Calculated properties

crystal; symmetry; system; functional; result
Ni₄SiGe₃; #6; -; DFT (PBE); "smallest first-neighbour distance of germanium 2.348 Å; first-shell Ge bond distance (max.) 2.846 Å"
Pb₂ZrGeO₆; #38; Amm2 order with 50% unlike pairs; PBE+D3(BJ); formation enthalpy -2.0 eV/atom
copper indium gallium oxide Cu₂InGaO₄; #164; +2.4% biaxial strain in the (0001) plane; hybrid DFT (HSE06); computed direct band gap 2.641 eV
Ti2Fe4SnC; P4/mmm; -; DFT (PBE); formation enthalpy 0.3 eV/atom